formula	system	functional	remark	isotropic ¹¹⁵In hyperfine coupling [MHz]	principal ¹¹⁵In hyperfine value (smallest in size) [MHz]	principal ¹¹⁵In hyperfine value (middle in size) [MHz]	principal ¹¹⁵In hyperfine value (largest in size) [MHz]
amorphous In-Ga-Zn oxide (In:Ga:Zn = 1:4:1)	In atom (neighbours O at 2.11, 2.11, 2.13, 2.21 and 2.28 Å; nearest metal Ga at 3.08 Å; 5.36 Å from the defect) at an O vacancy (charge +1; the missing O was bonded to 3 Ga; nearest metals Ga at 1.8 Å, Ga at 2.4 Å, Ga at 2.8 Å, Ga at 2.9 Å and Ga at 3.1 Å)	HSE06 on r2SCAN geometries	not checked against measurements; a learned potential made the glass; this method's Ga and In couplings were 30 to 70% too small in two measured radicals; the isotropic part lacks core polarization; this form is never the stable one in HSE06	33.5	31.9	32.0	36.6